Simulation summary

compound; case; functional; remark; result
wurtzite ZnO(0001) with a bridging hydroxyl coverage of 5.6 OH/nm²; "reaction O-ZnEt* + OH → O-Zn(OH)* + Et (ligand's substitution by a radical; following O-H* + ZnEt2 → O-ZnEt* + C2H6; the grafted Zn is bonded to one O and one OH of the surface), 1.08 nm² supercell"; rev-vdW-DF2//r2SCAN+rVV10; "not checked against measurements; the polar slab has an unscreened field; the surface has already gained unpaired spins"; adsorption energy before reaction (negative if bound) -2.36 eV
Si(100)-(2×1), with one F on each dimer atom; "etch step (*Ge)2SiF2 + HF(g) → (*Ge)SiF3 + *GeH (HF breaking the Si-Ge back bond; once the site has reacted with 1 F2; Ge in place of two of the site's Si neighbours), 1.18 nm² cell"; HSE06-D3(BJ)//r2SCAN+rVV10; not checked against measurements; "adsorption energy before reaction (negative if bound) -0.25 eV; reaction energy (from the separated reactants to the product) -0.91 eV"
non-crystalline AlOF; ligand transfer F* + BCl3 → Cl* + BFCl2, which hands Cl to a top Al atom (originally bonded to 4 F and 2 O), 1.39 nm² supercell; ωB97M-V//r2SCAN+rVV10; "not checked against measurements; one site of one small amorphous model; the starting site has a lower form"; "adsorption energy before reaction (negative if bound) -0.65 eV; reaction energy (from the separated reactants to the separated products) -0.33 eV; reaction energy (from the separated reactants to the adsorbed products, before desorption) -0.99 eV; desorption energy of the gaseous product 0.65 eV"
amorphous SiO2 with 4.1 OH per nm²; "etch step (*O)SiF3 + HF(g) → *OH + SiF4(g) (HF breaking the last Si-O back bond; once the site has reacted with 2 HF), at a site where one Si atom starts bonded to F at 1.56, F at 1.57, F at 1.57, O at 1.60 Å, 1.45 nm² cell"; rev-vdW-DF2//r2SCAN+rVV10; "not checked against measurements; one patch of a glass that a learned potential made; one site of one small amorphous model; the surface is metastable, as it has a lower form"; "adsorption energy before reaction (negative if bound) -0.50 eV; reaction energy (from the separated reactants to the separated products) -0.07 eV; reaction energy (from the separated reactants to the separated products, at the best site found) -0.26 eV; reaction energy (from the separated reactants to the adsorbed products, before desorption) -0.38 eV"
4H-polytype SiC, (000-1) surface with bilayer steps, remaining dangling bonds terminated by H; "reaction PH3(g) → PH2* + H* (dissociative adsorption; PH2 goes to the Si atom and H to the C atom) at an atom of a step's edge and a top atom bonded to it (bare Si and bare C), 2.62 nm² supercell"; RPBE//r2SCAN+rVV10; not checked against measurements; "adsorption energy before reaction (negative if bound) -0.13 eV; reaction energy (from the separated reactants to the product) -2.16 eV"
H-covered Si(001)-2×1, with one Ge atom just under the site; "reaction Ge2H6(g) + H* → GeH3* + GeH4(g) (exchange with a surface group; the molecule's Ge atom gives one of its own H atoms to the leaving group, and takes the surface's) at a surface Si atom, 2.36 nm² supercell"; ωB97M-V//r2SCAN+rVV10 with a CCSD(T) cluster correction; not checked against measurements; "adsorption energy before reaction (negative if bound) -0.47 eV; reaction energy (from the separated reactants to the separated products) -0.18 eV; reaction energy (from the separated reactants to the adsorbed products, before desorption) -0.35 eV; desorption energy of the gaseous product 0.17 eV"
H-Ge(110) surface with each top Ge atom singly terminated; etch step (*Ge)(*GeH)2GeH + HF(g) → (*Ge)(*GeH)2GeF + H2(g) (HF replacing H), cell area 1.36 nm²; HSE06-D3(BJ)//r2SCAN+rVV10; not checked against measurements; "adsorption energy before reaction (negative if bound) -0.14 eV; reaction energy (from the separated reactants to the separated products) -0.23 eV; reaction energy (from the separated reactants to the adsorbed products, before desorption) -0.30 eV; desorption energy of the gaseous product 0.06 eV"
clean Si(001)-(2×1) with a single substitutional Sn in the top layer, at the nearest equivalent site not directly bonded to the reaction site; reaction SiH2Cl2(g) → SiHCl2* + H* (dissociative adsorption) at the two atoms of one dimer (bare Si and bare Si), 2.36 nm² supercell; rev-vdW-DF2//r2SCAN+rVV10; not checked against measurements; "adsorption energy before reaction (negative if bound) -0.51 eV; reaction energy (from the separated reactants to the product) -2.15 eV"
β-Si3N4(0001) with 6.0 NH2 and 6.0 NH per nm²; etch step (*N)2(*NH)SiF + H2O(g) → (*N)(*NH)SiF(OH) + *NH (H2O breaking the Si-N back bond (to *N)), 1.50 nm² cell; ωB97M-V//r2SCAN+rVV10 with a CCSD(T) cluster correction; not checked against measurements; "adsorption energy before reaction (negative if bound) -0.41 eV; reaction energy (from the separated reactants to the product) 0.41 eV"
aminated monoclinic HfO2(001), with 3.8 bridging NH2 and 3.8 bridging OH per nm²; reaction N-H* + SiMe3(NMe2) → N-SiMe3* + HNMe2 (first ligand exchange), 1.06 nm² supercell; HSE06-D3(BJ)//r2SCAN+rVV10; not checked against measurements; "adsorption energy before reaction (negative if bound) -0.86 eV; reaction energy (from the separated reactants to the separated products) -0.46 eV; reaction energy (from the separated reactants to the adsorbed products, before desorption) -0.92 eV; desorption energy of the gaseous product 0.46 eV"
(0001)-oriented α-Al2O3 with a hydroxylated surface, 15.3 bridge-bonded OH per nm²; reaction O-H* + SiMe3Cl → O-SiMe3* + HCl (first ligand exchange), 1.37 nm² supercell; rev-vdW-DF2//r2SCAN+rVV10; not checked against measurements; "adsorption energy before reaction (negative if bound) -0.46 eV; reaction energy (from the separated reactants to the separated products) 0.35 eV; reaction energy (from the separated reactants to the separated products, at the best site found) 0.19 eV"
clean Si(001)-2×1, with one Sb atom just under the site; reaction Si2H6(g) → Si2H5* + H* (dissociative adsorption) at the two atoms of one dimer (bare Si and bare Si), 2.36 nm² cell; RPBE//r2SCAN+rVV10; "not checked against measurements; its electronic state is in doubt"; adsorption energy before reaction (negative if bound) 0.17 eV
(100) facet of HfF4; ligand transfer F* + Al(CH3)3 → CH3* + AlF(CH3)2, which hands CH3 to a top Hf atom (originally bonded to 6 F), 1.52 nm² supercell; ωB97M-V//r2SCAN+rVV10; not checked against measurements; "adsorption energy before reaction (negative if bound) -1.46 eV; reaction energy (from the separated reactants to the separated products) 0.14 eV; reaction energy (from the separated reactants to the adsorbed products, before desorption) -1.78 eV; desorption energy of the gaseous product 1.92 eV"
a-InGaZnO4 with 6.9 OH/nm²; reaction O-H* + AlMe3 → O-AlMe2* + CH4 (first ligand exchange), 1.16 nm² supercell; r2SCAN+rVV10; "not checked against measurements; one patch of a glass that a learned potential made"; "adsorption energy before reaction (negative if bound) -1.86 eV; reaction energy (from the separated reactants to the separated products) -3.04 eV; reaction energy (from the separated reactants to the separated products, at the best site found) -3.15 eV; reaction energy (from the separated reactants to the adsorbed products, before desorption) -3.33 eV; desorption energy of the gaseous product 0.29 eV"
clean Ru(0001); reaction NH3 → NH2* + H* (dissociative adsorption), 1.01 nm² supercell; r2SCAN+rVV10; not checked against measurements; "adsorption energy before reaction (negative if bound) -1.29 eV; reaction energy (from the separated reactants to the product) -1.50 eV"